DFT results

Q: What does GAM give for Rb2AuF (R-3m) (remark: without LO-TO splitting)?
A: The ω_max(Γ) is 152 1/cm.

Task: estimate the GGA-PBEsol result for Sn4GePb3 (Pmm2) (remark: without LO-TO splitting).
Answer: ω_max(Γ) 191 1/cm

Q: What does MACE-MPA-0 (machine-learned potential) give for CaFeO2 (P4/mmm) (remark: without LO-TO splitting)?
A: The ω_max(Γ) is 436 1/cm.

Q: What does PET-MAD-S 1.6 (machine-learned potential) give for ordered AlAs0.2Sb0.8 (Imm2, no. 44) (at 1 GPa)?
A: The mean phonon thermal conductivity κph at a temperature of 300 K is 28.03 W/(m K) and the mean κ_lat of the monoisotopic crystal at room temperature is 28.50 W/(m K).

Q: What does DFT-LDA give for In2SiGeS6 (Cm, no. 8)?
A: The highest zone-center phonon frequency of the computed cell is 554.0 1/cm and the E_mix (ref. InGeS3 and InSiS3, both C2/m) is 2.137 meV per atom.

Q: What does HSE give for BiNbO4 (bismuth orthoniobate) (C2, no. 5) (remark: doubtful: two programs disagree under PBEsol)?
A: The b-axis lattice constant is 5.667 Å.

Q: What does PET-OMat-S (machine-learned potential) give for AlCuNi2 (I4/mmm, no. 139) (+1% (001) biaxial strain, out-of-plane dimension fixed)?
A: The strain energy is 2.551 meV per atom and the mean biaxial stress (tension positive) is 3.434 GPa.

Q: What does r²SCAN give for GaS (gallium monosulfide) (Pnnm, no. 58) (uniaxial strain ∥ [100]: +2%)?
A: The lowest q = 0 optical phonon frequency ν_opt (minus sign if imaginary) is 67.81 1/cm, the average ε∞ is 6.307 and the n_avg (long-wavelength limit, mean over directions) is 2.511.
In experiments on unstrained GaS (P63/mmc), the refractive index is 2.715 (at 633 nm). In experiments on unstrained GaS (hexagonal, P63/mmc), the electronic permittivity is 5.3 (along c).

Task: estimate the r²SCAN result for Al2MnV (F-43m, no. 216) (uniaxial strain ∥ [110]: -1%).
Answer: lowest q = 0 optical phonon frequency ν_opt (minus sign if imaginary) 212.4 1/cm

Q: What does WC give for GaB2P3 (P3m1, no. 156)?
A: The Voigt–Reuss–Hill shear modulus is 78.05 GPa, the VRH-averaged elastic modulus E is 193.0 GPa, the second-order elastic constant C11 is 211.8 GPa, the second-order elastic constant C12 is 54.77 GPa, the second-order elastic constant C13 is 68.96 GPa and the second-order elastic constant C33 is 310.1 GPa.

Task: estimate the r²SCAN result for In4GeBi2S (I-42m, no. 121).
Answer: a-axis length 6.396 Å, lattice constant c 12.90 Å, D_calc 6.176 g/cc and average distance from each atom to its closest neighbor 2.723 Å

Task: estimate the GLLB-SC result for ordered In0.25Al0.75As (Pm, no. 6) (at the lattice parameters of InAl3P4).
Answer: directionally averaged hole effective mass (harmonic mean) 0.339 m₀

Task: estimate the PET-OMAD-S+D3(BJ) (machine-learned potential) result for ScAs3S6 (R3m, no. 160) (remark: without LO-TO splitting).
Answer: ω_max(Γ) 382 1/cm

Task: estimate the MACE-MPA-0+D3(BJ) (machine-learned potential) result for Te2O2SeS (Pm, no. 6) (remark: doubtful: the cell and its end members may not have kept one structure).
Answer: E_mix (ref. TeOSe and TeOS, both P21/m) -4.570 meV per atom

Task: estimate the HSE result for Zn2P (Fm-3m, no. 225).
Answer: volume per atom 17.7 Å³ per atom

Q: What does r2SCAN50 give for SrMgCdH6 (P312) (remark: doubtful: it includes the strain energy of another functional's geometry)?
A: The E_mix (ref. SrMg2H6 and SrCd2H6, both P-31m) is 0.202 meV per atom.

Q: What does r²SCAN give for NiCoTaHf (Amm2, no. 38)?
A: The D_calc is 13.26 g/cc, the average distance from each atom to its closest neighbor is 2.571 Å, the a-axis length is 3.961 Å, the b-axis lattice constant is 3.102 Å, the lattice constant c is 9.728 Å and the mean distance between the tantalum site and the 7 closest atoms is 2.605 Å.

Task: estimate the r²SCAN result for Na2LiTlI4 (Cmmm).
Answer: lowest q = 0 optical phonon frequency ν_opt (minus sign if imaginary) 33.73 1/cm, average ε∞ 3.891 and n_avg (long-wavelength limit, mean over directions) 1.973

Task: estimate the SevenNet-0 (machine-learned potential) result for TaZrC (P2_1/m, no. 11) (remark: without LO-TO splitting).
Answer: ω_max(Γ) 668 1/cm

Q: What does GGA-PBEsol give for ZrS (zirconium monosulfide) (I4_1md, no. 109)?
A: The D_calc is 5.928 g/cc, the average distance from each atom to its closest neighbor is 2.605 Å, the a-axis length is 3.405 Å, the lattice constant c is 11.91 Å and the mean distance between the zirconium site and the 6 closest atoms is 2.608 Å.

Task: estimate the r2SCAN+SOC result for AuCu3N (Pm-3m, no. 221).
Answer: mean density of states in a window of roughly ±0.2 eV centred on EF 0.434 states/eV per atom

Task: estimate the DFT-LDA result for TaNbZr2N4 (Pmm2, no. 25) (remark: doubtful: it includes the strain energy of another functional's geometry).
Answer: E_f -2.00 eV per atom

Q: What does r²SCAN give for MgGaInO4 (R3m, no. 160)?
A: The D_calc is 5.556 g/cc, the average distance from each atom to its closest neighbor is 1.986 Å, the a-axis length is 3.343 Å, the lattice constant c is 25.28 Å and the mean distance between the magnesium site and the 4 closest atoms is 1.980 Å.

Task: estimate the rev-vdW-DF2 result for In4AuSb2As3 (Imm2).
Answer: E_f -0.01 eV per atom